DFT results

CaAsO3 [Cmcm, #63]
functional: r²SCAN
formation energy: -2.2 eV per atom

RaMgS2 (radium magnesium sulfide) [Pmmn, #59]
functional: r²SCAN+rVV10
formation energy: -2.0 eV per atom

Ag5OF4 [I4/m, #87]
functional: r²SCAN
formation energy: -0.9 eV per atom

Li3AgNp2S6 [C2/m]
functional: r²SCAN
formation energy: -1.5 eV per atom

Ba2Mg3In4 intermetallic [Cmce, #64]
functional: r²SCAN
formation energy: -0.4 eV per atom

Li4CoFe3(PO4)4 [Pm, #6]
functional: r²SCAN+U
formation energy: -2.3 eV per atom

C11H14N4O9Zn [P-1]
functional: r²SCAN+rVV10
formation energy: -0.6 eV per atom

Fr2KGdF6 (francium potassium gadolinium fluoride) [P-1, #2]
functional: r²SCAN
formation energy: -3.5 eV per atom

BaPdSn6 intermetallic [P4/mmm, #123]
functional: r²SCAN
formation energy: -0.3 eV per atom

TaV3Mo4 intermetallic [Pmmm, #47]
functional: r²SCAN
formation energy: -0.1 eV per atom

Ba4SbAsI2 [P2/m, #10]
functional: r²SCAN+rVV10
formation energy: -1.7 eV per atom

Ti2PdN (titanium palladium nitride) [P63/mmc, #194]
functional: r²SCAN
formation energy: -1.2 eV per atom